Calculated properties

- gaseous As(SMe)3, name: tris(methanethiolato)arsine: binary-encounter-Bethe (BEB) theory on G0W0 levels//ωB97X-D3(BJ) (remark: not checked against measurements) ⟨σ_ion v⟩ for Maxwellian electrons at kT_e = 2 eV 1.3e-15 m³/s, ⟨σ_ion v⟩ for Maxwellian electrons at kT_e = 3 eV 8.8e-15 m³/s, ⟨σ_ion v⟩ for Maxwellian electrons at kT_e = 5 eV 4.8e-14 m³/s, ⟨σ_ion v⟩ for Maxwellian electrons at kT_e = 10 eV 2.2e-13 m³/s
- gaseous Pt(OH)(Me-amd), name: (N,N'-dimethylacetamidinato)(hydroxo)platinum: binary-encounter-Bethe (BEB) theory on G0W0 levels//ωB97X-D3(BJ) (remark: not checked against measurements) ⟨σ_ion v⟩ for Maxwellian electrons at kT_e = 2 eV 1.3e-15 m³/s, ⟨σ_ion v⟩ for Maxwellian electrons at kT_e = 3 eV 8e-15 m³/s, ⟨σ_ion v⟩ for Maxwellian electrons at kT_e = 5 eV 4.2e-14 m³/s, ⟨σ_ion v⟩ for Maxwellian electrons at kT_e = 10 eV 1.9e-13 m³/s
- gaseous In(MeCp)Me2, name: dimethyl(methylcyclopentadienyl)indium: binary-encounter-Bethe (BEB) theory on G0W0 levels//ωB97X-D3(BJ) (remark: not checked against measurements) ⟨σ_ion v⟩ for Maxwellian electrons at kT_e = 2 eV 1.3e-15 m³/s, ⟨σ_ion v⟩ for Maxwellian electrons at kT_e = 3 eV 8e-15 m³/s, ⟨σ_ion v⟩ for Maxwellian electrons at kT_e = 5 eV 4.4e-14 m³/s, ⟨σ_ion v⟩ for Maxwellian electrons at kT_e = 10 eV 2e-13 m³/s
- gaseous La(NH2)(NEtMe)2, name: amidobis(ethylmethylamido)lanthanum: binary-encounter-Bethe (BEB) theory on G0W0 levels//ωB97X-D3(BJ) (remark: not checked against measurements) ⟨σ_ion v⟩ for Maxwellian electrons at kT_e = 2 eV 1.9e-15 m³/s, ⟨σ_ion v⟩ for Maxwellian electrons at kT_e = 3 eV 1.1e-14 m³/s, ⟨σ_ion v⟩ for Maxwellian electrons at kT_e = 5 eV 5.7e-14 m³/s, ⟨σ_ion v⟩ for Maxwellian electrons at kT_e = 10 eV 2.6e-13 m³/s
- gaseous Ru(O2CH)2, name: bis(formato)ruthenium: binary-encounter-Bethe (BEB) theory on G0W0 levels//ωB97X-D3(BJ) (remark: not checked against measurements) ⟨σ_ion v⟩ for Maxwellian electrons at kT_e = 2 eV 3.9e-16 m³/s, ⟨σ_ion v⟩ for Maxwellian electrons at kT_e = 3 eV 3e-15 m³/s, ⟨σ_ion v⟩ for Maxwellian electrons at kT_e = 5 eV 2e-14 m³/s, ⟨σ_ion v⟩ for Maxwellian electrons at kT_e = 10 eV 1e-13 m³/s
- gaseous SiCl2(PMe3), name: dichloro(trimethylphosphine)silicon: binary-encounter-Bethe (BEB) theory on G0W0 levels//ωB97X-D3(BJ) (remark: not checked against measurements) ⟨σ_ion v⟩ for Maxwellian electrons at kT_e = 2 eV 1.1e-15 m³/s, ⟨σ_ion v⟩ for Maxwellian electrons at kT_e = 3 eV 7.1e-15 m³/s, ⟨σ_ion v⟩ for Maxwellian electrons at kT_e = 5 eV 4e-14 m³/s, ⟨σ_ion v⟩ for Maxwellian electrons at kT_e = 10 eV 1.9e-13 m³/s
- gaseous SeMe(NEt2), name: (diethylamido)(methyl)selenium: binary-encounter-Bethe (BEB) theory on Hartree-Fock orbitals with an ωB97M-V threshold (remark: not checked against measurements) ⟨σ_ion v⟩ for Maxwellian electrons at kT_e = 2 eV 7.6e-16 m³/s, ⟨σ_ion v⟩ for Maxwellian electrons at kT_e = 3 eV 5e-15 m³/s, ⟨σ_ion v⟩ for Maxwellian electrons at kT_e = 5 eV 2.9e-14 m³/s, ⟨σ_ion v⟩ for Maxwellian electrons at kT_e = 10 eV 1.4e-13 m³/s
- gaseous InMe2(OiPr), name: isopropoxodimethylindium: binary-encounter-Bethe (BEB) theory on G0W0 levels//ωB97X-D3(BJ) (remark: not checked against measurements) ⟨σ_ion v⟩ for Maxwellian electrons at kT_e = 2 eV 5.4e-16 m³/s, ⟨σ_ion v⟩ for Maxwellian electrons at kT_e = 3 eV 4.3e-15 m³/s, ⟨σ_ion v⟩ for Maxwellian electrons at kT_e = 5 eV 2.8e-14 m³/s, ⟨σ_ion v⟩ for Maxwellian electrons at kT_e = 10 eV 1.5e-13 m³/s
- gaseous As(NHMe)3, name: tris(methylamino)arsine: binary-encounter-Bethe (BEB) theory on Hartree-Fock orbitals with an ωB97M-V threshold (remark: not checked against measurements) ⟨σ_ion v⟩ for Maxwellian electrons at kT_e = 2 eV 6.6e-16 m³/s, ⟨σ_ion v⟩ for Maxwellian electrons at kT_e = 3 eV 4.4e-15 m³/s, ⟨σ_ion v⟩ for Maxwellian electrons at kT_e = 5 eV 2.6e-14 m³/s, ⟨σ_ion v⟩ for Maxwellian electrons at kT_e = 10 eV 1.3e-13 m³/s
- gaseous TiCpMe2, name: (cyclopentadienyl)dimethyltitanium: binary-encounter-Bethe (BEB) theory on Hartree-Fock orbitals with an ωB97M-V threshold (remark: not checked against measurements) ⟨σ_ion v⟩ for Maxwellian electrons at kT_e = 2 eV 8.2e-16 m³/s, ⟨σ_ion v⟩ for Maxwellian electrons at kT_e = 3 eV 5.5e-15 m³/s, ⟨σ_ion v⟩ for Maxwellian electrons at kT_e = 5 eV 3.1e-14 m³/s
- gaseous Mo(EtCp)2H2, name: bis(ethylcyclopentadienyl)dihydridomolybdenum: binary-encounter-Bethe (BEB) theory on G0W0 levels//ωB97X-D3(BJ) (remark: not checked against measurements) ⟨σ_ion v⟩ for Maxwellian electrons at kT_e = 2 eV 2.9e-15 m³/s, ⟨σ_ion v⟩ for Maxwellian electrons at kT_e = 3 eV 1.6e-14 m³/s, ⟨σ_ion v⟩ for Maxwellian electrons at kT_e = 5 eV 8e-14 m³/s, ⟨σ_ion v⟩ for Maxwellian electrons at kT_e = 10 eV 3.5e-13 m³/s
- gaseous In(PH3), name: (phosphine)indium: binary-encounter-Bethe (BEB) theory on G0W0 levels//ωB97X-D3(BJ) (remark: not checked against measurements) ⟨σ_ion v⟩ for Maxwellian electrons at kT_e = 2 eV 3.5e-15 m³/s, ⟨σ_ion v⟩ for Maxwellian electrons at kT_e = 3 eV 1.2e-14 m³/s, ⟨σ_ion v⟩ for Maxwellian electrons at kT_e = 5 eV 3.9e-14 m³/s, ⟨σ_ion v⟩ for Maxwellian electrons at kT_e = 10 eV 1.2e-13 m³/s
- gaseous SnCl4(PH3), name: tetrachloro(phosphine)tin: binary-encounter-Bethe (BEB) theory on G0W0 levels//ωB97X-D3(BJ) (remark: not checked against measurements) ⟨σ_ion v⟩ for Maxwellian electrons at kT_e = 2 eV 4.3e-16 m³/s, ⟨σ_ion v⟩ for Maxwellian electrons at kT_e = 3 eV 4.2e-15 m³/s, ⟨σ_ion v⟩ for Maxwellian electrons at kT_e = 5 eV 3e-14 m³/s, ⟨σ_ion v⟩ for Maxwellian electrons at kT_e = 10 eV 1.6e-13 m³/s
- gaseous MoCl(CO)5, name: pentacarbonylchloromolybdenum: binary-encounter-Bethe (BEB) theory on G0W0 levels//ωB97X-D3(BJ) (remark: not checked against measurements) ⟨σ_ion v⟩ for Maxwellian electrons at kT_e = 2 eV 8.8e-16 m³/s, ⟨σ_ion v⟩ for Maxwellian electrons at kT_e = 3 eV 5.8e-15 m³/s, ⟨σ_ion v⟩ for Maxwellian electrons at kT_e = 5 eV 3.3e-14 m³/s, ⟨σ_ion v⟩ for Maxwellian electrons at kT_e = 10 eV 1.6e-13 m³/s
- gaseous Al(OEt), name: ethoxoaluminium: binary-encounter-Bethe (BEB) theory on G0W0 levels//ωB97X-D3(BJ) (remark: not checked against measurements) ⟨σ_ion v⟩ for Maxwellian electrons at kT_e = 2 eV 5.4e-16 m³/s, ⟨σ_ion v⟩ for Maxwellian electrons at kT_e = 3 eV 3.5e-15 m³/s, ⟨σ_ion v⟩ for Maxwellian electrons at kT_e = 5 eV 1.9e-14 m³/s, ⟨σ_ion v⟩ for Maxwellian electrons at kT_e = 10 eV 8.8e-14 m³/s
- gaseous RuMe2, name: dimethylruthenium: binary-encounter-Bethe (BEB) theory on Hartree-Fock orbitals with an ωB97M-V threshold (remark: not checked against measurements) ⟨σ_ion v⟩ for Maxwellian electrons at kT_e = 2 eV 8.1e-16 m³/s, ⟨σ_ion v⟩ for Maxwellian electrons at kT_e = 3 eV 4.7e-15 m³/s, ⟨σ_ion v⟩ for Maxwellian electrons at kT_e = 5 eV 2.4e-14 m³/s
- gaseous GeF4(PMe3), name: tetrafluoro(trimethylphosphine)germanium: binary-encounter-Bethe (BEB) theory on G0W0 levels//ωB97X-D3(BJ) (remark: not checked against measurements) ⟨σ_ion v⟩ for Maxwellian electrons at kT_e = 2 eV 1.4e-16 m³/s, ⟨σ_ion v⟩ for Maxwellian electrons at kT_e = 3 eV 1.7e-15 m³/s, ⟨σ_ion v⟩ for Maxwellian electrons at kT_e = 5 eV 1.6e-14 m³/s, ⟨σ_ion v⟩ for Maxwellian electrons at kT_e = 10 eV 1e-13 m³/s
- gaseous TeHCl, name: chlorohydridotellurium: binary-encounter-Bethe (BEB) theory on G0W0 levels//ωB97X-D3(BJ) (remark: not checked against measurements) ⟨σ_ion v⟩ for Maxwellian electrons at kT_e = 2 eV 5e-16 m³/s, ⟨σ_ion v⟩ for Maxwellian electrons at kT_e = 3 eV 3.4e-15 m³/s, ⟨σ_ion v⟩ for Maxwellian electrons at kT_e = 5 eV 1.8e-14 m³/s, ⟨σ_ion v⟩ for Maxwellian electrons at kT_e = 10 eV 8.1e-14 m³/s
- gaseous TaI5, name: tantalum pentaiodide: binary-encounter-Bethe (BEB) theory on G0W0 levels//ωB97X-D3(BJ) (remark: not checked against measurements) ⟨σ_ion v⟩ for Maxwellian electrons at kT_e = 2 eV 2.2e-15 m³/s, ⟨σ_ion v⟩ for Maxwellian electrons at kT_e = 3 eV 1.5e-14 m³/s, ⟨σ_ion v⟩ for Maxwellian electrons at kT_e = 5 eV 7.7e-14 m³/s, ⟨σ_ion v⟩ for Maxwellian electrons at kT_e = 10 eV 3.2e-13 m³/s
- gaseous MoPhF5, name: pentafluoro(phenyl)molybdenum: binary-encounter-Bethe (BEB) theory on G0W0 levels//ωB97X-D3(BJ) (remark: not checked against measurements) ⟨σ_ion v⟩ for Maxwellian electrons at kT_e = 2 eV 3.4e-16 m³/s, ⟨σ_ion v⟩ for Maxwellian electrons at kT_e = 3 eV 3e-15 m³/s, ⟨σ_ion v⟩ for Maxwellian electrons at kT_e = 5 eV 2.2e-14 m³/s, ⟨σ_ion v⟩ for Maxwellian electrons at kT_e = 10 eV 1.3e-13 m³/s
- gaseous TaCl2(NMe2), name: dichloro(dimethylamido)tantalum: binary-encounter-Bethe (BEB) theory on G0W0 levels//ωB97X-D3(BJ) (remark: not checked against measurements; a ground state's spin is unsure; spin-contaminated) ⟨σ_ion v⟩ for Maxwellian electrons at kT_e = 2 eV 1.7e-15 m³/s, ⟨σ_ion v⟩ for Maxwellian electrons at kT_e = 3 eV 8.4e-15 m³/s, ⟨σ_ion v⟩ for Maxwellian electrons at kT_e = 5 eV 3.9e-14 m³/s, ⟨σ_ion v⟩ for Maxwellian electrons at kT_e = 10 eV 1.7e-13 m³/s
- gaseous Cr(C2H4)(CO)5, name: pentacarbonyl(ethylene)chromium: binary-encounter-Bethe (BEB) theory on G0W0 levels//ωB97X-D3(BJ) (remark: not checked against measurements) ⟨σ_ion v⟩ for Maxwellian electrons at kT_e = 2 eV 7.8e-16 m³/s, ⟨σ_ion v⟩ for Maxwellian electrons at kT_e = 3 eV 4.9e-15 m³/s, ⟨σ_ion v⟩ for Maxwellian electrons at kT_e = 5 eV 2.9e-14 m³/s, ⟨σ_ion v⟩ for Maxwellian electrons at kT_e = 10 eV 1.5e-13 m³/s
- gaseous Ge(O)Me2, name: dimethyloxogermanium: binary-encounter-Bethe (BEB) theory on G0W0 levels//ωB97X-D3(BJ) (remark: not checked against measurements) ⟨σ_ion v⟩ for Maxwellian electrons at kT_e = 2 eV 2.8e-16 m³/s, ⟨σ_ion v⟩ for Maxwellian electrons at kT_e = 3 eV 2.3e-15 m³/s, ⟨σ_ion v⟩ for Maxwellian electrons at kT_e = 5 eV 1.5e-14 m³/s, ⟨σ_ion v⟩ for Maxwellian electrons at kT_e = 10 eV 7.9e-14 m³/s
- gaseous Mo(CO)5(NMe3), name: pentacarbonyl(trimethylamine)molybdenum: binary-encounter-Bethe (BEB) theory on Hartree-Fock orbitals with an ωB97M-V threshold (remark: not checked against measurements) ⟨σ_ion v⟩ for Maxwellian electrons at kT_e = 2 eV 1.4e-15 m³/s, ⟨σ_ion v⟩ for Maxwellian electrons at kT_e = 3 eV 7.5e-15 m³/s, ⟨σ_ion v⟩ for Maxwellian electrons at kT_e = 5 eV 3.8e-14 m³/s, ⟨σ_ion v⟩ for Maxwellian electrons at kT_e = 10 eV 1.8e-13 m³/s
- gaseous W(CO)5(py), name: pentacarbonyl(pyridine)tungsten: binary-encounter-Bethe (BEB) theory on G0W0 levels//ωB97X-D3(BJ) (remark: not checked against measurements) ⟨σ_ion v⟩ for Maxwellian electrons at kT_e = 2 eV 2e-15 m³/s, ⟨σ_ion v⟩ for Maxwellian electrons at kT_e = 3 eV 1.1e-14 m³/s, ⟨σ_ion v⟩ for Maxwellian electrons at kT_e = 5 eV 5.3e-14 m³/s, ⟨σ_ion v⟩ for Maxwellian electrons at kT_e = 10 eV 2.5e-13 m³/s